Crystal & Case & Theory & Remark & Result \\
\hline
vanadium-doped R3m InGaZnO4 with a dopant concentration of 1.4×10²¹ cm⁻³ (11.1% of the zinc sites) & crystal with Ga and Zn in separate layers, periodic array of neutral dopants, at the undoped r2SCAN lattice, site symmetry m & DFT-r2SCAN & not checked against measurements & magnetic moment per dopant 2.01 μB \\
P-4m2 Si3Ge with 7.5×10²⁰ Mn atoms/cm³ occupying 6.25% of the Ge positions & ordered alloy, periodic array of neutral dopants, at the undoped r2SCAN lattice, no spin-orbit coupling & DFT-r2SCAN & not checked against measurements & magnetic moment per dopant 3 μB; magnetic moment on Mn 3.47 μB; magnetic moment on Mn's neighbors -0.30 μB \\